- gas-phase dissociation Cu(nacnac)(N2) → Cu(nacnac) + N2, nacnac: N,N'-dimethyl-2,4-pentanediiminato: PBE0-D3(BJ)//ωB97X-D3(BJ) (remark: not checked against measurements) 0 K bond dissociation energy 0.63 eV
- one H2 molecule on free-standing graphene with a divacancy whose 4 rim atoms each carry one H, at the transition state for permeation: r2SCAN+rVV10 vertical distance from the center of mass (COM) to the sheet's midplane 0.00 angstrom, in-plane separation between the molecular center of mass (COM) and the center of the defect 0.00 angstrom, molecular tilt angle relative to the sheet normal 87 deg, q$_{Bader}$(molecule) 0.00 e, shortest H(molecule)–C(sheet) distance 1.88 angstrom, shortest H(molecule)–H(sheet) distance 1.63 angstrom
- amorphous multicomponent oxide with In, Ga and Zn cations in a mole ratio of 1:3:6, Ga atom (bonded to 4 O; 3.77 Å from the defect) at an O vacancy (charge +2; the missing O was bonded to 1 Ga and 3 Zn; nearest metals Ga at 2.0 Å, Zn at 2.1 Å, Zn at 2.7 Å, Zn at 2.8 Å and Ga at 3.4 Å): LAK on r2SCAN geometries (remark: such values missed their lab check; a learned potential made the glass; the sign means little, as η is near 1) NQCC C_Q for Ga-71 -12.8 MHz
- freestanding Hf$_{0.5}$Zr$_{0.5}$O$_2$ membrane with (111) faces and 6 cation layers, derived from the monoclinic P21/c polymorph, Hf–Zr plane-alternated film, bare, 1 Sr_Hf and 1 V_O per cell of area 49 Å², dopants in the middle layers: PBEsol on r2SCAN+rVV10 geometries (remark: not checked against measurements) E$_{sol}$ vs. SrO (rock salt, consumed) and HfO$_2$ (monoclinic, released) 1.340 eV per Sr, magnitude of the doping-induced change in the vacuum-level step 0.32 eV
- SiO$_2$ (amorphous, ordinary density, from bond switching), one Cl2 molecule, at one cell's bottleneck, in a ring of 8 Si and 8 O atoms, centred 2.08 Å from the nearest atom of the undisturbed glass, closest contact Cl to O 2.68 Å: r2SCAN+rVV10 (remark: not checked against measurements; the glass is a bond-switching model) energy barrier for permeation from the gas phase to the highest saddle point on the most favourable path through the glass 1.53 eV, overall diffusion barrier along the optimal minimum-energy path (MEP) through the glass, referenced to the lowest-energy site 2.03 eV, zero-point energy correction to the permeation barrier 0.04 eV
- amorphous gallium zinc oxide with an atomic Ga:Zn ratio of 1:2, O atom (neighbours Ga at 1.94 Å (which has 4 O), Zn at 1.99 Å (4 O), Zn at 2.04 Å (3 O), Ga at 2.10 Å (5 O); 2.61 Å from the defect) at interstitial H (charge -1; as H on metal; nearest metals Zn at 1.6 Å, Zn at 1.7 Å, Ga at 2.5 Å, Zn at 2.9 Å and Zn at 2.9 Å): LAK ΔSCF on r2SCAN geometries (remark: not checked against measurements; a learned potential made the glass; usually not the lowest form at this charge; includes a lasting rearrangement of the glass; without the cell's charged background, about 0.2 eV higher per unit of positive charge) E$_B$(O 1s) − ⟨E$_B$(O 1s, defect-free film)⟩ 0.29 eV
- bare Ru(0001), C atom (in C5O5W; bonded to O and W, and to 2 Ru of the surface) of the adsorbed product of the step W(CO)6 → W(CO)5* + CO*, coverage 0.99 per nm²: PBEsol ΔSCF on r2SCAN+rVV10 geometries (remark: its lab check passed, but had no case like this; the product may have lower forms) BE(C 1s) relative to the Fermi edge with single-line experimental calibration 285.58 eV
- gas-phase ion-pair formation e⁻ + SbCl3(PMe3) → SbCl2(PMe3)⁺ + Cl⁻ + e⁻: ωB97M-V//ωB97X-D3(BJ) (remark: not checked against measurements) 0 K thermochemical threshold energy 5.54 eV
- hexagonal gallium nitride, substitutional B on the Ga site adjacent to substitutional Al on the Ga site (BGa–AlGa), charge +1, spin 1/2, about Cs symmetry, nucleus: Ga with 4 N at 1.93 to 2.05 Å, 5.21 Å from the atom with the most spin: HSE ⁶⁹Ga quadrupolar coupling constant C$_Q$ 24.7 MHz, EFG asymmetry (V$_{xx}$ − V$_{yy}$)/V$_{zz}$ 0.04, spin-up minus spin-down electron count in the atom's Voronoi cell 0.001 electrons, PAW-sphere p spin population of the atom 0.001 electrons, integrated d spin density inside the atomic PAW sphere 0.001 electrons
- splitting of surface-bound HI into hydrogen and iodine adatoms on the (110) face of molybdenum already carrying 1.8 CH$_2$CHCHCH$_2$ per square nanometer, 1.12 nm² surface supercell: rev-vdW-DF2 (remark: the layer has a lower arrangement that the search missed; the saddle is mainly another motion than the bond's breaking) length of the breaking I-H bond in the transition state 1.78 angstrom, rigid-slab imaginary frequency at the first-order saddle point, given as a positive number 40 cm-1, net Bader charge of the adsorbate at the transition state -0.21 e, zero-point vibrational energy correction to the forward reaction barrier -0.01 eV
- amorphous InGaZnO4 with 6.9 OH per nm², reaction OH* + H2O2 → OOH* + H2O (surface group's replacement), 1.16 nm² cell: HSE06-D3(BJ)//r2SCAN+rVV10 (remark: not checked against measurements; a higher saddle may lie on the way; one patch of a glass that a learned potential made) intrinsic activation energy (adsorbed state to transition state) 0.75 eV, energy of the transition state with respect to the infinitely separated reactants -0.35 eV, reverse activation barrier E$_a$,r with respect to the adsorbed products 0.35 eV, overall barrier for reaction and desorption, taken as the largest uphill energy difference from any earlier to any later state 1.13 eV
- BN (F-43m), Mg on B's site, net spin 2 μB at charge +1 and 1 μB at charge 0: r²SCAN (remark: one charge would lose its carrier to a band; depends on the cell's size; such values missed their lab check) ΔE$_{rel}$ at q = +1, initial geometry q = 0 0.21 eV, S$_{HR}$ in charge state +1, from the geometry of charge state 0 1.6, effective phonon energy ħΩ in charge state +1, along the +1/0 configuration coordinate 96 meV, ΔE$_{rel}$ at q = 0, initial geometry q = +1 0.20 eV, S$_{HR}$ in charge state 0, from the geometry of charge state +1 1.4, effective phonon energy ħΩ in charge state 0, along the +1/0 configuration coordinate 97 meV
- trisilylamine adsorbed on bare bixbyite Y2O3(111), adsorbed as the whole molecule, 0.52 per square nanometre: r2SCAN+rVV10 in VASP (remark: not checked against measurements; at best metastable, as a reacted form is lower in r2SCAN+rVV10) adsorption energy, defined as E(adsorbate/surface) − E(surface) − E(free adsorbate) -2.02 eV
- (Mg, Si) co-doped layered hexagonal GaN with 16.7% Mg and 16.7% Si on the cation sites, layers held flat, in-plane cell vectors of the wurtzite phase's (0001) plane scaled by +2% biaxial strain, one special quasi-random Ga$_{32}$Mg$_8$Si$_8$N$_{48}$ cell: r2SCAN+rVV10 (remark: not checked against measurements) ΔE relative to the wurtzite film 431.5 meV per formula unit
- amorphous multicomponent oxide with In, Ga and Zn cations in a mole ratio of 5:1:6, hydroxyl's O at interstitial H (charge +1): r2SCAN with half a core hole (remark: such values missed their lab check; a learned potential made the glass; some sites aren't minima in HSE06; some sites include a lasting rearrangement of the glass) O K-edge onset shift relative to the same atom without the defect, averaged over the 11 sites bonded to 2 In and 1 Zn 2.10 eV, per-atom defect-induced shift of the O K-edge onset, averaged over the 7 O sites coordinated by 3 In 2.13 eV, O K-edge onset shift relative to the same atom without the defect, averaged over the 8 sites bonded to 1 In and 2 Zn 2.11 eV, defect-induced shift of the O K-edge XANES centroid for the same atom (mean of 30 sites) 1.44 eV, O K-edge absorption centroid shift relative to the same atom without the defect, minimum over 30 sites 1.08 eV, maximum signed shift among 30 sites of the O K-edge NEXAFS centroid from that of the same atom in the defect-free cell 2.04 eV
- two-layer HfSSe on SnS$_2$ heterostructure in the AbC CaB stacking, with S-Hf-Se sequence from the bottom in the top layer, site order bottom to top, uppercase = anion, coherently strained layers: HSE06-D3(BJ) on r2SCAN+rVV10 geometries (remark: not checked against measurements) potential step (top vacuum minus bottom vacuum) -87.9 mV
- amorphous In-Ga-Zn oxide (In:Ga:Zn = 1:4:1), O atom (bonded to 1 In, 1 Ga and 2 Zn; to 1 In, 1 Ga and 1 Zn without the defect; 3.82 Å from the defect) at interstitial H (charge -1; as a hydroxyl; nearest metals Ga at 2.4 Å, In at 2.7 Å, Ga at 3.0 Å, Ga at 3.3 Å and Ga at 3.4 Å): r²SCAN (remark: such values missed their lab check; a learned potential made the glass; metals trap two of the electrons, and in HSE06 such forms are almost never as stable as charge +1; includes a lasting rearrangement of the glass; the sign means little, as η is near 1) ¹⁷O quadrupolar coupling constant C_Q -1.56 MHz, electric-field-gradient (EFG) asymmetry η 0.94
- hydroxylated α-Al$_2$O$_3$(0001) surface (15.3 bridging OH nm⁻²), reaction O-H* + O-SiH3* → (O)2SiH2* + H2 (later ligand exchange; following O-H* + SiH3(NiPr2) → O-SiH3* + HNiPr2; the grafted Si is bonded to one O of the surface), surface cell area 1.37 nm²: rev-vdW-DF2//r2SCAN+rVV10 (remark: not checked against measurements) ΔE$_{rxn}$ (separated products, best site found) -0.34 eV
- 4H-SiC (P63mc), As on Si's site next to Ti on Si's site, 4H polytype, charge 0, spin 1/2, on the hexagonal site of Si and the quasi-cubic site of Si, about Cs symmetry, nucleus: Ti with 4 C at 2.01 to 2.13 Å, part of the defect and with the most spin: r2SCAN on HSE06 geometries spin-up minus spin-down electron count in the atom's Voronoi cell 0.726 electrons
- F dopant at the O site of amorphous Ga-Zn-O with cation ratio Ga:Zn = 2:1, O site originally coordinated by two Ga at 1.83 and 1.94 Å and one Zn at 2.09 Å: r²SCAN (remark: a learned potential made the glass; not checked against measurements; one site in one model) Fermi level, counted upwards from the conduction band minimum, at which the ion takes two electrons and parts into a neutral O vacancy and a distant ion (charge +1) 0.37 eV
- the aqueous equilibrium [ScF2(H2O)4]⁺ ⇌ [ScF2(OH)(H2O)3] + H⁺: LC-ωPBE-D3(BJ)/SMD//B3LYP-D4 with no outer waters and a literature proton hydration energy (remark: the same calculation in ωB97M-V/SMD missed its lab check; the method's mean absolute error on like measurements is 4.1 log units) acid dissociation exponent at 25 °C 7.3
- substitutional Ta at the W site in a freestanding 2H-WSe$_2$ monolayer under a compressive biaxial strain of 2%: rev-vdW-DF2 (remark: depends on the cell's size; a carrier spreads over the cell; a lower bound, as the guest's own compounds aren't counted; not checked against measurements) formation energy in charge state 0, W-rich conditions, with Ta in equilibrium with bcc Ta -0.49 eV, formation energy in charge state 0, Se-rich conditions, with Ta in equilibrium with bcc Ta -1.94 eV
- B1-phase AlN with Ga occupying 8.33% and Y occupying 8.33% of cation sites, fully relaxed Al$_{40}$Ga$_4$Y$_4$N$_{48}$ supercell, one special quasi-random structure: r2SCAN+rVV10 (remark: this method missed its lab check) total energy relative to the wurtzite structure 379.6 meV per formula unit
- amorphous In-Ga oxide (In:Ga = 1:1), O atom (bonded to 3 Ga; 2.84 Å from the defect) at an O vacancy (charge +2; the missing O was bonded to 1 In and 2 Ga; nearest metals Ga at 2.1 Å, In at 2.3 Å, Ga at 2.4 Å, Ga at 3.0 Å and In at 3.5 Å): HSE06 on r2SCAN geometries (remark: such values missed their lab check; a learned potential made the glass) ¹⁷O quadrupolar coupling constant C_Q 5.23 MHz